Calculated properties

crystal, space group, system, method, remark, result
IrSi, Pnma, "vacancy-mediated migration of platinum, substitutional on the Ir site, paired with an Ir vacancy, b < a < c setting", optB86b-vdW on r2SCAN geometries, not checked against measurements; an upper bound; activation energies built on it missed their lab check, "Em along [010] 2.78 eV; upper bound on the migration barrier for three-dimensional diffusion 2.90 eV; E_saddle,max (solute hops) − E_min (solute–vacancy pair) 2.62 eV"
V2N, P-31m, tantalum interstitial migration, PBEsol on r2SCAN geometries, not checked against measurements; a lower path may be missing, "migration energy in the (001) plane 1.78 eV; upper bound on the migration barrier for three-dimensional diffusion 2.70 eV; solution energy at the highest saddle point, relative to bulk Ta 7.40 eV; activation energy for migration as a true interstitial, with no stop on a host atom's site 2.58 eV"
HfC, Fm-3m, "Rh migration by the vacancy mechanism, on C's site, paired with a vacancy of C", PBEsol on r2SCAN geometries, not checked against measurements; activation energies built on it missed their lab check, "Em (3D) 3.03 eV; E_saddle,max (solute hops) − E_min (solute–vacancy pair) 1.16 eV"
diffusion of the Al self-interstitial along the coincidence interface of RuAl(110) with O-terminated α-quartz SiO2(0001), -, "lattices matched 10:6 by surface cells, in-plane rotation 0°, SiO2 lattice strained to fit by 1.1% and -1%", RPBE, the same calculation in r2SCAN missed its lab check; an idealized interface; not relaxed in its magnetic state; the interface was relaxed in a higher electronic state, Em along [001] 1.76 eV; Em along [1-10] 1.71 eV
diffusion of the pair of substitutional P and a vacancy on Rh sites along the Σ5 (310)[001] symmetric tilt grain boundary in CsCl-type RhAl, -, -, RPBE, not checked against measurements; a path might leave an antisite behind, "Em along [1-30] 3.90 eV; minimum migration barrier over directions, relative to the bulk value -1.33 eV; migration barrier in the easiest direction minus the bulk's, plus the segregation energy -3.78 eV"
TiB2, P6/mmm, osmium interstitial migration, r2SCAN, not checked against measurements, "migration energy in the (001) plane 1.16 eV; Em (3D) 2.30 eV; energy of the true interstitial relative to the lowest-energy configuration, in which it occupies a host site 0.69 eV; activation energy for migration as a true interstitial, with no stop on a host atom's site 0.46 eV"
AlOs, Pm-3m, "vacancy-mediated migration of indium, on the Al sublattice, in a pair with one Al vacancy", r2SCAN, not checked against measurements; an upper bound; activation energies built on it missed their lab check, "Em (3D) 4.42 eV; E_saddle,max (solute hops) − E_min (solute–vacancy pair) 3.91 eV"
boundary diffusion of the substitutional-S/Ir-site-vacancy pair along the Σ3 (112) symmetric tilt boundary with [1-10] tilt axis in CsCl-type IrAl, -, -, RPBE, not checked against measurements; a lower path may exist, Em along [1-10] 3.50 eV
Ta5N6, P63/mcm, Fe migration by the interstitial mechanism, optB86b-vdW on r2SCAN geometries, "not checked against measurements; a lower path may be missing; may be a little too low, as the path may rely on the cell's periodic images", "migration energy in the (001) plane 3.48 eV; upper bound on the migration barrier for three-dimensional diffusion 6.14 eV; solution energy at the highest saddle point, relative to bulk Fe 5.94 eV"
ZrSiO4, I41/amd, "manganese interstitial migration, path: the lowest for long-range travel along one line, charge +3", HSE06, not checked against measurements, diffusion barrier 0.73 eV; ΔVm (> 0 if the migration barrier rises under compression) 0.9 Å^3
diffusion of the pair of substitutional S and a vacancy on Co sites along the Σ11 (113)[1-10] symmetric tilt grain boundary in fluorite CoSi2, -, -, RPBE, not checked against measurements; a path might leave an antisite behind; not relaxed in its magnetic state; a lower path may exist, "Em along [33-2] 4.08 eV; minimum migration barrier over directions, relative to the bulk value 1.68 eV; migration barrier in the easiest direction minus the bulk's, plus the segregation energy -0.48 eV"
Al2Pt, Fm-3m, "vacancy-mediated migration of calcium, on the Al sublattice, in a pair with one Al vacancy", PBEsol on r2SCAN geometries, not checked against measurements; activation energies built on it missed their lab check, "Em (3D) 1.11 eV; E_saddle,max (solute hops) − E_min (solute–vacancy pair) 1.11 eV"